DFT results

formula, space group, functional, result
PaGaRbBr6, P-31c, r²SCAN+rVV10, Rb 4p orbital occupancy per atom 6.0; occupied Rb 4p band center relative to the valence band maximum -11.26 eV; Ga 4s orbital occupancy per atom 2.0; occupied Ga 4s band center relative to the valence band maximum -3.92 eV; Ga 4p orbital occupancy per atom 0.9; Pa 6d orbital occupancy per atom 2.2
KBBF, R32, r²SCAN, K 3p orbital occupancy per atom 6.0; occupied K 3p band center relative to the valence band maximum -9.96 eV; B 2p orbital occupancy per atom 1.1; occupied B 2p band center relative to the valence band maximum -4.01 eV; O 2p orbital occupancy per atom 5.0; occupied O 2p band center relative to the valence band maximum -2.63 eV